When amorphous Y0.8Zr0.2O1.6 on 4H-SiC is calculated with r2SCAN with hybrid band edges (remark: a learned potential made the glass), the hole tunneling barrier is 2.717 eV.
We ran HSE06 + spin-orbit coupling on Al0.25Ga0.75P/Al0.9375Ga0.0625P on Al0.75Ga0.25P(001) and found that its conduction-band offset (Al0.9375Ga0.0625P minus Al0.25Ga0.75P) is -0.400 eV, its valence-band offset (Al0.25Ga0.75P minus Al0.9375Ga0.0625P) is 0.425 eV, its calculated bandgap of Al0.25Ga0.75P is 2.214 eV and its calculated bandgap of Al0.9375Ga0.0625P is 2.239 eV.
We ran HSE06 + spin-orbit coupling on the interface of Al0.3125In0.6875Sb with InSb (substrate: Al0.3125In0.6875Sb(001)) and found that its conduction-band offset (InSb minus Al0.3125In0.6875Sb) is -0.331 eV, its valence-band offset (Al0.3125In0.6875Sb minus InSb) is -0.196 eV, its calculated bandgap of Al0.3125In0.6875Sb is 0.634 eV and its calculated bandgap of InSb is 0.107 eV.
We ran dielectric-dependent PBE0 on 4H-SiC with a Sc0.6Ge0.4O1.7 overlayer (remark: a learned potential made the glass) and found that its calculated Eg of the dielectric is 6.048 eV.
When the cubic FeSi(100)/tetragonal SnO2(100) heterojunction is calculated with r2SCAN+rVV10 with HSE06 band edges, the valence-band offset (FeSi minus SnO2) is 2.48 eV and the conduction-band offset (FeSi minus SnO2) is 1.08 eV.
When an InSe/W0.75Mo0.25Te2 heterobilayer is calculated with r2SCAN+rVV10, the areal binding energy is 14.23 meV/Å², the interlayer distance d is 3.678 Å and the interface dipole (ID) is 0.074 eV.
When crystalline ScZrN2 on amorphous HfO2 with 2 O/nm² between them is calculated with DFT (r2SCAN) (remark: a learned potential made the glass; this method failed its lab check), the EWF is 4.099 eV.
We ran r2SCAN+rVV10 on the L12 CuAu3(100)/tetragonal BaWO4(001) interface and found that its shortest interatomic distance across the interface is 2.10 Å and its dipole-induced potential shift at the interface is 1.11 eV.
When the bcc Ta(110)/rhombohedral KPrTe2(10-14) interface is calculated with r2SCAN+rVV10 (remark: this method failed a lab check: work of separation), the work of separation per unit area is 1.55 J m⁻².
We ran dielectric-dependent PBE0 on 4H-SiC with a Nb0.8Mg0.2O1.89N0.21 overlayer (remark: a learned potential made the glass) and found that its calculated Eg of the dielectric is 4.753 eV.
When In in place of Ge or Si at the interface of Ge on Si0.25Ge0.75(001) (1.59×10¹⁴ per cm²) is calculated with DFT (r2SCAN) (remark: the alloy is an ordered stand-in), the total energy with the impurity replacing Ge in the first atomic layer of Ge minus that with it at the main interface site is 0.02 eV, the relative energy (Ge site in the 2nd Ge atomic layer vs. main interface site) is 0.00 eV and the relative energy E_rel on an interior Ge lattice site (main interface site taken as zero) is -0.02 eV.
We ran r2SCAN+rVV10 on the cubic HfB12(100)/rock-salt HoAs(100) interface and found that its work of separation per unit area is 1.86 J m⁻², its shortest interatomic distance across the interface is 2.10 Å and its contact potential difference is 0.65 eV.
When LaRh2 on GaN(10-10) is calculated with r2SCAN with HSE06 band edges (remark: this method failed its lab check), the barrier height ΦBn is 1.32 eV and the barrier height ΦBp is 1.84 eV.
When crystalline W3TaC4/Al2O3, with 7 interfacial O atoms per nm² is calculated with DFT (r2SCAN) (remark: a learned potential made the glass; this method failed its lab check), the EWF is 4.673 eV.
We ran a dielectric-dependent hybrid + spin-orbit coupling on β-Al0.25Ga1.75O3/β-Al0.25In0.25Ga1.5O3 on β-Al0.25Ga1.75O3(−201) (remark: this method failed a lab check: barrier for holes) and found that its valence-band offset (β-Al0.25Ga1.75O3 minus β-Al0.25In0.25Ga1.5O3) is -0.117 eV.
We ran DFT (r2SCAN) on Mg in place of Ga at the interface of Pt(001) on GaAs(001) (1.56×10¹⁴ per cm²) (remark: the Fermi level reaches a band edge; an idealized interface; this method failed its lab check on Si and Ge) and found that its electron barrier change due to interface doping, ΦBn(doped) − ΦBn(clean) is 0.34 eV.